With r2SCAN+rVV10, we obtain for Cs$_{2}$Cd$_{6}$Te$_{7}$ in P4$_{2}$nm a compression modulus of 23 GPa.